Computed values

With PBEsol ΔSCF on r²SCAN+rVV10 geometries, we obtain for a Cl atom (bonded to 2 Ga of the surface) of reacted SiHCl3 (split into Cl2HSi (on Ga and O) and Cl (on Ga)) on pristine β-Ga2O3(010) (surface concentration Γ = 0.73 nm⁻²) (remark: its lab check passed, but had no case like this; the surface is metastable, as it has a lower form; other products may be lower) an EB(Cl 2p3/2) (adsorbate-free surface E_vac = 0, calibrated to one experimental line) of 205.45 eV.

Calculations on interstitial N2 in an amorphous In–Ga–Zn oxide with atomic ratio In:Ga:Zn = 2:1:2 (mean over sites beside voids) with r²SCAN (remark: a learned potential made the glass; not checked against measurements; a lower hop is often missed; one hop doesn't show how mobile it is) yield a lowest Em (single N2 hop, q = 0) of 1.29 eV.

Calculations on Sb-doped CdTe (F-43m, 4.5×10²⁰ cm⁻³, 3.12% of Te sites substituted) (without spin-orbit coupling, r2SCAN+rVV10 cell size and shape kept as before doping, periodically spaced neutral dopants) with LAK on r²SCAN geometries (remark: not checked against measurements) yield a doping-induced shift of the lowest sublevel of the split valence band edge of -0.332 eV, a spectral weight w of the lowest-lying state split from the VB edge of 18 %, a doping-induced shift of the second-lowest sublevel of the split valence band edge of 0.155 eV and a weight of the second-lowest split VBM level in the spectral function of 81 %.

Calculations on an O atom (neighbours Zn at 1.94 Å (which has 4 O), Zn at 1.97 Å (2 O), Ga at 1.97 Å (4 O), In at 2.15 Å (5 O); 3.28 Å from the defect) at an O vacancy holding one H (charge 0; as H on metal; the missing O was bonded to 1 In and 2 Zn; nearest metals Zn at 1.5 Å, Zn at 2.2 Å, In at 2.3 Å, Ga at 3.0 Å and Zn at 3.4 Å) in amorphous InGaZnO4 of low density (5.53 g/cm³) with LAK on r²SCAN geometries (remark: not checked against measurements; a learned potential made the glass; it may ionize in a larger cell; this form is never the stable one in HSE06) yield a ¹⁷O isotropic hyperfine coupling constant of -34.6 MHz, a principal ¹⁷O HFCC (smallest in magnitude) of -27.5 MHz, a principal value of A(¹⁷O) with the second-largest magnitude of -27.8 MHz and a principal value of A(¹⁷O) with the largest magnitude of -48.6 MHz.

Calculations on the gas-phase reaction Al(CH3CH(CH3)O)(CH3)2 + Si(OH)3(Si(OH)3) → Al(CH3CH(CH3)O)(Si(OH)3)(CH3) + Si(OH)3(CH3) (second reactant: a molecular model of an oxygen vacancy, which is an Si-Si bond; surface modeled: silica) with PBE0-D3(BJ)//ωB97X-D3(BJ) (remark: not checked against measurements; another of the model's groups binds in the highest saddle, which may lie too low; a lower saddle may exist) yield a ΔHTS (298 K, singlet, step 1 of 2, vs. separated reactants) of -0.5 kJ mol⁻¹.

With rev-vdW-DF2//r²SCAN+rVV10, we obtain for HBr adsorbed on GaN(0001) with 3/4 ML Cl (three Cl per four top Ga atoms) (0.95 intact molecules per nm²) (remark: not checked against measurements; the slab has an unscreened polarization field) a ΔE_ads (negative means binding) of -0.18 eV.

With r²SCAN-D4//ωB97X-D3(BJ), we obtain for the gas-phase dissociative ionization e⁻ + BMe2(NMe2) → BMe2 + NMe2⁺ (rearranged) + 2 e⁻ (remark: not checked against measurements) a thermodynamic threshold (T = 0 K) of 10.87 eV.

With B3LYP-D4/C-PCM, we obtain for the intermediate along the aqueous H2O2 oxidation pathway of the Si–Si bond in the silicon model cluster Si(SiH3)F2-SiH3 (2 further explicit waters, etchant at 1 mol/L, multistep oxidation; at this point: adduct) a Si–Si(leaving group) distance of 2.364 Å, a silicon–oxygen distance in the new bond of 1.877 Å and an angle between the newly formed bond and the leaving-group bond of 87 °.

With r²SCAN, we obtain for the N(O)–P(Si) center in zircon-type HfSiO4 (charge -2, atom: N with 1 P at 1.56 Å and 2 Hf at 2.11 to 2.14 Å, part of the defect) a ground-state Bader charge of N of -1.87 e.

Calculations on a Si atom (bonded to 4 Si at 2.36 to 2.63 Å; 2.1 Å from the defect's centre; 3.4 Å into the Si from the interface) at a Si vacancy (charge -1; spin moment 1 μB; 2.1 Å into the Si from the interface) in a stack of SiO2/Si(001) at 1.5% biaxial tensile strain with HSE06 ΔSCF (remark: atoms' shifts narrowly missed their lab check; one small model of the interface; the mean of any spin-split line; atoms move off their sites; the frozen core made Si's shifts 12% too large in test molecules) yield a Si 2p core-level shift relative to the same atom in the defect-free structure of -0.92 eV.

Calculations on the recoil ejection of Cl from the surface of surface formed when 1.6 Cl atoms per nm² are added to clean Ge(100) with p(2×2) dimer buckling (outward normal impulse on an outermost chlorine atom bound to 1 surface germanium atom, 1.28 nm² simulation cell at 0 K) with r²SCAN (remark: this method missed its lab check on differences between elements' cohesive energies) yield a frozen-geometry removal energy E_rem of neutral Cl of 3.61 eV.

Calculations on the Si(Zr) defect in baddeleyite (ZrO2) (charge -1, C1 symmetry, local vibrational mode: the 2nd highest of 2, mainly a stretch of O-Si) with r²SCAN (remark: may lie within the host's longitudinal optical band) yield a fraction of the mode's kinetic energy on one O atom 1.66 Å from the defect Si atom of 0.65 and a mode kinetic energy fraction on the defect Si of 0.22.

Calculations on the etch step (*O)3SiF + HF(g) → (*O)2SiF2 + *OH (HF breaking the Si-O back bond) on (10-10) α-quartz SiO2 bearing 7.6 vicinal OH groups per nm² (cell area 1.31 nm²) with HSE06-D3(BJ)//r²SCAN+rVV10 (remark: r2SCAN+rVV10 missed its lab check on barriers; a lower path may exist) yield an energy barrier from the adsorbed reactants to the transition state of 1.92 eV, an E(TS) − E(separated reactants) of 1.26 eV and a ΔE‡_rev of 1.56 eV.

Calculations on the band of the Mo-O stretch of O bonded to Mo and W (mixed with the W-O stretch of O bonded to Mo and W; one mode per cell) at the reacting site before the step MoO2Cl* → MoO2* + Cl* (earlier: MoO2Cl2 dissociates at its bond to Cl) on bare W(110) (1.1 nm² cell) with rev-vdW-DF2 (remark: not checked against measurements; other bonds also changed, which the equation doesn't show) yield an infrared intensity per cell for polarization perpendicular to the surface of 2.5 km/mol.

Calculations on cubic IrAl (Pm-3m) with r²SCAN yield an average Bader charge of Ir of -2.33 e and an average Bader charge of Al of 2.33 e.

With HSE06 on r²SCAN geometries, we obtain for an O atom (bonded to 2 In and 1 Zn; 2.55 Å from the defect) at an O vacancy holding two H (charge 0; as two H on metals; the missing O was bonded to 2 In and 2 Zn; nearest metals Zn at 1.8 Å, In at 2.2 Å, In at 2.4 Å, Zn at 2.6 Å and Ga at 3.3 Å) in amorphous In-Ga-Zn-O (In:Ga:Zn = 1:1:2) (remark: such values missed their lab check; a learned potential made the glass) a ¹⁷O C_Q of 4.14 MHz.

With transition-state theory with Eckart tunneling on ωB97M-V//ωB97X-D3(BJ), we obtain for the homogeneous gas reaction in which SiH(CH2CH3)2(CH3) and Zn(C2H5)2 swap ligands to yield SiH(CH2CH3)3 and Zn(C2H5)(CH3) (remark: not checked against measurements) a log10 of the reaction efficiency k/k_coll at 100 °C in the high-pressure limit of -33.0, a log10 of the reaction efficiency k/k_coll at 200 °C in the high-pressure limit of -27.7, a log10 of the reaction efficiency k/k_coll at 300 °C in the high-pressure limit of -24.2 and a log10 of the reaction efficiency k/k_coll at 400 °C in the high-pressure limit of -21.7.

Calculations on the N(O)–Sc(Hf) center in HfZrO4 (Pc) (ordered alloy, lowest-energy configuration for each charge state) with DD-r²SCAN (remark: not checked against measurements) yield a defect relaxation volume for q = 0 of 4.3 Å3, a biaxial strain coefficient of the formation energy, (001) plane, tensile strain positive, charge state q = 0 of -21 meV/% and a strain coefficient of the formation energy for uniaxial stress along [100], tension positive, charge state q = 0 of 61 meV/%.

Calculations on the reaction O-H* + AlMe3 → O-AlMe2* + CH4 (first ligand exchange) on hydroxylated hexagonal-phase La2O3 (0001) (OH coverage = 10.0 nm⁻²) (1.20 nm² supercell) with r²SCAN+rVV10 (remark: other bonds change too) yield a r(Al-O), bond formed, in the product geometry of 1.76 Å.

Calculations on Al on Hf's site next to Zr on Hf's site in monoclinic HfO2 (P21/c) (charge 0, spin 1/2, about C1 symmetry, nucleus: Hf with 7 O at 2.04 to 2.29 Å, 2.29 Å from the atom with the most spin) with HSE06 (remark: a lower, rearranged state exists; the isotropic part lacks core polarization) yield a hafnium-177 hyperfine interaction tensor eigenvalue closest to zero of -13.0 MHz, a principal component of A(¹⁷⁷Hf) with the second-largest magnitude of -13.6 MHz and a ¹⁷⁷Hf HFC principal value Aii (greatest in magnitude) of -15.5 MHz.

Calculations on the reaction Rh(hfac)(CO)2* → Rh(CO)2* + hfac* on Rh(111) precovered with 15.9 Zn per nm² (1.57 nm² cell, hfac: hexafluoroacetylacetonate) with optB88-vdW//rev-vdW-DF2 (remark: the same calculation in rev-vdW-DF2 missed its lab check on clean surfaces' barriers) yield a barrier height from the adsorbed reactant to the transition state of 0.45 eV, a saddle-point energy with respect to the gaseous reactant of -0.74 eV and a transition-state energy relative to that on the clean surface, both referenced to the gas phase of 1.77 eV.

Calculations on the protonolysis reaction WO(CH3O)2F2(g) + CH3OH(g) → WO(CH3O)3F(g) + HF(g) with transition-state theory with Eckart tunneling on PW6B95-D3(BJ)//ωB97X-D3(BJ) (remark: the same calculation in ωB97M-V missed its lab check on rates; overstated, as the saddle lies below the reactants) yield a log10 of the high-pressure-limit rate constant (cm³ molecule⁻¹ s⁻¹) at 100 °C of -14.8, a log10 of the high-pressure-limit rate constant (cm³ molecule⁻¹ s⁻¹) at 200 °C of -14.9, a log10 of the high-pressure-limit rate constant (cm³ molecule⁻¹ s⁻¹) at 300 °C of -14.9 and a log10 of the high-pressure-limit rate constant (cm³ molecule⁻¹ s⁻¹) at 400 °C of -14.9.

With optB86b-vdW, we obtain for a bilayer of α-In2Se3-type Al2Se3 (fourfold side down) on α-In2Se3-type Al2Se3 (fourfold side up) in AcBbA BaAcB stacking (atomic planes listed from the bottom, A/B/C for anions and a/b/c for cations) (remark: not checked against measurements) an in-plane rigid-layer mode frequency of 12.5 1/cm and an interlayer breathing mode frequency in the rigid-layer approximation of 26.3 1/cm.

Calculations on an In atom (bonded to 5 O and 1 H; to 6 O without the defect; 2.13 Å from the defect) at an O vacancy holding one H (charge +1; as H on metal; the missing O was bonded to 2 In and 2 Zn; nearest metals Zn at 1.9 Å, In at 2.2 Å, In at 2.3 Å, Zn at 2.7 Å and In at 3.8 Å) in amorphous In-Zn oxide (In:Zn = 5:1) with r²SCAN (remark: not checked against measurements; a learned potential made the glass; without the cell's charged background, about 0.2 eV higher per unit of positive charge; with the core hole its sign may differ) yield an initial-state In 1s binding energy relative to the average for indium in the defect-free film of 0.09 eV and an In 1s binding energy shift without final-state effects, relative to the same atom in the absence of the defect of 0.37 eV.